Calculated properties

LAK on r2SCAN geometries run on amorphous In-Ga-Zn-O (In:Ga:Zn = 1:4:1), Ga atom (neighbours O at 1.93, 1.98, 2.00, 2.08 and 2.18 Å; H at 1.63 Å; nearest metal In at 3.12 Å; 1.63 Å from the defect) at interstitial H (charge -1; as H on metal; nearest metals Ga at 1.6 Å, Ga at 1.6 Å, Ga at 2.5 Å, Ga at 3.1 Å and Ga at 3.3 Å) (remark: such values missed their lab check; a learned potential made the glass; usually not the lowest form at this charge; includes a lasting rearrangement of the glass) finished: gallium-71 quadrupolar coupling C_Q = -17.9 MHz, EFG asymmetry parameter η = 0.62
HISS run on cubic Y2O3 (Ia-3), Ni on Y's site, on the Y site with 6 O neighbours at a mean 2.28 Å, net spin 2 μB at charge -1 and 1 μB at charge -2, in a metastable form at charge -1 (remark: this method missed its lab check) finished: (1-/2-) level relative to the valence band maximum = 5.08 eV, (1-/2-) level's depth below the conduction band minimum = 1.34 eV
B3LYP-D4/C-PCM run on transition state in the aqueous cleavage of the Si-O bond of Si(C2H5)(CH3)2-OSiH3 (a cluster model of a silylated oxide or low-k film) by water (helped by H3PO4), 3 further explicit waters, etchant at 1 mol/L, direct path with no adduct; at this point: Si-O forms, Si-O breaks and 2 H transfers finished: Si–O distance to the leaving group = 2.292 Å, imaginary frequency (absolute value) = 73 cm-1, bond-forming Si–O distance = 1.906 Å, angle between the forming bond and the leaving-group bond = 177 deg
r2SCAN-D4//ωB97X-D3(BJ) run on the reactant complex of the gas-phase ligand exchange GaF3 + GeH4 → GaHF2 + GeH3F, singlet (remark: not checked against measurements) finished: relative enthalpy at 298 K (vs. separated reactants) = -38.5 kJ/mol
r2SCAN on an unrelaxed geometry taken from a crystal run on gaseous Os3(CO)10H2, from the crystal with space group P-1, 2 formula units per primitive cell finished: energy difference E(S = 1) minus E(S = 0) = 199 kJ/mol, energy difference E(S = 3) minus E(S = 0) = 1000 kJ/mol
r2SCAN+rVV10 run on InP(110) at zero adsorbate coverage, etch step *PH2 + *PH → *P + PH3(g) (PH3 forming from PH2 and a neighbouring PH; once the site has reacted with 3 HBr), 1.47 nm² cell (remark: not checked against measurements; the initial surface may have a lower form; the reference surface relaxed to a lower form) finished: ΔE to the adsorbed final state, prior to desorption = 0.64 eV
rev-vdW-DF2//r2SCAN+rVV10 run on initially bare rutile GeO2(110), after replacing 5.6 O per nm² by 2 Br each, removal of one surface atom as GeBr4(g), 1.07 nm² cell (remark: not checked against measurements; a rebuilt layer, which a real surface needn't reach; an upper bound; sensitive to the slab's thickness) finished: ΔE_rem (minimum over sites found, any ligands supplied by the surface) = 0.92 eV
HSE06 on r2SCAN geometries run on amorphous oxide of In and Ga in the atomic ratio 1:1, In atom (bonded to 6 O; 3.99 Å from the defect) at interstitial H (charge -1; as H on metal; nearest metals Ga at 1.7 Å, In at 1.9 Å, Ga at 2.9 Å, Ga at 3.0 Å and In at 3.5 Å) (remark: such values missed their lab check, which had only other elements; a learned potential made the glass; usually not the lowest form at this charge) finished: C_Q(¹¹⁵In) = -140 MHz
RPBE//rev-vdW-DF2 run on elementary step H2O2* → OOH* + H* on C6H6-covered Mo(110) with 1.7 preadsorbed C6H6 per nm², 1.75 nm² cell (remark: only an estimate, as no saddle converged; a reactant or product has no intact minimum; the clean surface's cell may differ in width; the clean surface's value is doubtful) finished: ΔEa,app (covered − clean), with gas-phase reference states = 0.42 eV
DFT-r2SCAN run on amorphous oxide of In and Zn in the atomic ratio 2:1, O atom (neighbours Zn at 2.02 Å (which has 4 O), In at 2.10 Å (5 O), In at 2.25 Å (6 O), In at 2.28 Å (6 O); 2.65 Å from the defect) at an O vacancy holding one H (charge +1; as H on metal; the missing O was bonded to 3 In and 1 Zn; nearest metals In at 2.0 Å, Zn at 2.2 Å, In at 2.2 Å, In at 2.7 Å and Zn at 3.3 Å) (remark: not checked against measurements; a learned potential made the glass; without the cell's charged background, about 0.2 eV higher per unit of positive charge; with the core hole its sign may differ) finished: O 1s binding energy shift in the initial-state approximation, relative to the O mean in the pristine film = 0.46 eV, O 1s BE shift (initial state only, same atom, defective minus pristine) = 0.31 eV
PBE0-D3(BJ)//ωB97X-D3(BJ) run on gas-phase insertion TiCpCl3 + SiF2 → Ti(SiClF2)CpCl2 (remark: the same calculation in ωB97M-V missed its lab check on transition metals' reaction enthalpies) finished: enthalpy change of the reaction at 298 K = -119.9 kJ/mol
RPBE//r2SCAN+rVV10 run on bare β-Ga2O3(010), reaction Ga(tfac)* + Htfac(g) → Ga(tfac)2* + H* (on O) (tfac = trifluoroacetylacetonate) at a top Ga atom (originally bonded to 3 O), 1.37 nm² cell (remark: not checked against measurements; a state may be metastable; crowded by its periodic images; the surface is metastable, as it has a lower form) finished: reaction energy ΔE for taking up the ligand = -1.23 eV